Calculated properties

formula	space group	system	functional	remark	¹⁴N Fermi contact hyperfine constant [MHz]	¹⁴N anisotropic hyperfine constant b (A∥ = a + 2b) [MHz]	¹⁴N quadrupole coupling constant e²qQ/h [MHz]	nuclear quadrupole coupling asymmetry η	Voronoi atomic spin population ρ [electrons]	site-projected net spin of s character (PAW sphere) [electrons]
β-silicon nitride	P6₃/m, hexagonal	B–P defect pair (B(Si)–P(Si)), charge -1, spin 1/2, about C1 symmetry, nucleus: N with 1 P at 1.71 Å and 2 Si at 1.74 to 1.75 Å, 1.71 Å from the atom with the most spin	HSE06 hybrid DFT	this charge is never the stable one	49.1	2.09	-2.86	0.58	0.071	0.015